Calculated properties

PBEsol gives Bi5Sb3O14 (space group P-1) a lattice parameter a of 6.655 Å, a length of lattice vector b of 7.058 Å, a cell length c of 7.646 Å, a volumetric mass density of 8.151 g/cm³ and a mean nearest-neighbour (NN) spacing of 2.067 Å.
optB86b-vdW gives Pt7Ni (space group Fm-3m) (uniaxial strain ∥ [111]: -3%, transverse dimensions constant) an average DOS within approximately ±0.2 eV of the Fermi level of 1.605 states/eV per atom, a spin polarization P close to the Fermi level of -23.57 % and a highest spin moment of any atom of 0.815 μB.
HSE06 predicts that FeCo2Pt5 (space group Cmmm) (remark: doubtful: it includes the strain energy of another functional's geometry) has a ΔEf of -0.45 eV atom⁻¹.
r2SCAN+rVV10 predicts that MgCu2F12 (space group P-4m2) (at 1 gigapascals) has a direction-averaged hole mass mh (harmonic mean) of 1.829 mₑ.
PBEsol predicts that Ag2ZnBr4 (space group Aem2) (in the Ag2ZnCl4 lattice) (remark: doubtful) has a direction-averaged hole mass mh (harmonic mean) of 0.967 mₑ.
PET-OMat-S (machine-learned potential) predicts that a freestanding sheet of TiCl3 (uniaxially strained by +1% along a shortest lattice vector) has an energy relative to the unstrained structure of 0.019 meV atom⁻¹ and a 2D uniaxial stress σ (positive in tension) of 0.114 N/m.
MACE-MPA-0 (machine-learned potential) gives Rb2InBiI6 (space group R3) a ΔEf of -1.06 eV atom⁻¹.
r2SCAN+D3(BJ) predicts that HfSnS2Se2 (space group P2/m) has an average Sn-site bond length (6 nearest neighbors) of 2.658 Å.
vdW-DF-C09 predicts that BaPbHgO2Cl2 (space group Cm) has a conduction-band effective mass of 0.75 mₑ.
PET-OMat-S (machine-learned potential) predicts that Na4MgSi2Se6 (space group C2) has a volume per atom of 24.4 Å³ per atom.
WC predicts that Cs2TlCl5 (space group I4mm) (uniaxial strain ∥ [110]: -1.5%) has a conduction-band effective mass of 0.72 mₑ.
TASK gives AgAuAl2S4 (space group P222_1) a conduction-band effective mass of 0.27 mₑ.
r2SCAN gives Mg3PbZn2S6 (space group P1) (on the lattice of Mg3HgZn2S6) a calculated electronic band gap of 2.01 eV.
HSE06 predicts that BiSbO4 (space group I41/amd) (on the lattice of BiVO4) has a conduction-band effective mass of 0.78 mₑ.
LDA predicts that alpha-Sc has an average DOS within approximately ±0.4 eV of the Fermi level of 1.653 states/eV per atom.
PBEsol gives FeGaIn (space group Pmmm) (remark: doubtful) a magnetic moment per atom of 0.03 μB per atom.
r2SCAN gives La8Cu2Ag (space group C2/m) ((010) in-plane biaxial strain of -0.8%) an average DOS within approximately ±0.4 eV of the Fermi level of 1.000 states/eV per atom, an energy relative to the unstrained structure of 0.844 meV atom⁻¹ and a mean in-plane stress σ∥ (positive = tensile) of -0.489 GPa.
rMS-RPBEl predicts that C6H8Al2O4 (space group P-1) (remark: doubtful) has a direction-averaged hole mass mh (harmonic mean) of 1.281 mₑ.
HSE06 predicts that IrTi4Al5 (space group P4/mmm) (remark: without LO-TO splitting) has a highest optical phonon frequency at Γ of 386 cm^-1.
PBEsol predicts that Hg3Pb2S2Te3 (space group Cm) has a volume per atom of 31.6 Å³ per atom.
r2SCAN predicts that ZnScBi (space group P4/nmm) has an average DOS within approximately ±0.2 eV of the Fermi level of 0.471 states/eV per atom.
mBEEF predicts that In2S3 (space group Cc) (uniaxial strain ∥ [010]: -3%) has a direction-averaged hole mass mh (harmonic mean) of 1.325 mₑ.
MN15 predicts that Ag3BiGa2Se6 (space group I-4) has a calculated Eg^dir of 2.939 eV.
MACE-MPA-0 (machine-learned potential) gives Pd6NiAg (space group P4/mmm) (uniaxial strain ∥ [001]: +1%, transverse dimensions constant) an energy relative to the unstrained structure of 0.805 meV atom⁻¹ and an axial stress under uniaxial loading (tensile positive) of 1.675 GPa.
rev-vdW-DF2 gives HfPtS4 (space group P1) a volume per atom of 20.6 Å³ per atom.
AM05 predicts that MgSc2Fe (space group P4/mmm) (+2% biaxial strain in (001), no Poisson relaxation) has an average DOS within approximately ±0.2 eV of the Fermi level of 0.501 states/eV per atom, an energy relative to the unstrained structure of 8.683 meV atom⁻¹ and a mean in-plane stress σ∥ (positive = tensile) of 3.604 GPa.
PBEsol gives RhNi4 (space group I4/mmm) (remark: doubtful: the k-mesh, or the interpolation on it, may be too coarse) a magnetocrystalline anisotropy energy (positive for an easy axis) of 0.012 meV atom⁻¹ and a magnetocrystalline anisotropy energy density (positive for an easy axis) of 0.175 MJ/m³.
r2SCAN gives Ti4WC2N3 (space group R3m) an average DOS within approximately ±0.2 eV of the Fermi level of 0.384 states/eV per atom.
PET-OMat-S (machine-learned potential) gives SiGe7 (space group P-4m2) (at 4.5 GPa) a volume per atom of 21.9 Å³ per atom.
MACE-MPA-0 (machine-learned potential) gives Cu6CAs2 (space group P-31m) (at 10 GPa) a volume per atom of 12.7 Å³ per atom.
r2SCAN predicts that SrZrO3 (space group Pnma) (+2.4% uniaxial strain along [100], other dimensions held) has an energy relative to the unstrained structure of 6.598 meV atom⁻¹ and an axial stress under uniaxial loading (tensile positive) of 6.243 GPa.
r2SCAN gives Ni3Sb (space group Pm-3m) an elastic tensor component C44 of 74.40 GPa, a Hill-averaged Poisson ratio of 0.335, a longitudinal acoustic velocity (polycrystalline average) of 5.327 km s⁻¹, a transverse elastic wave velocity in the polycrystal of 2.655 km s⁻¹ and a Debye characteristic temperature from elastic data of 381.1 K.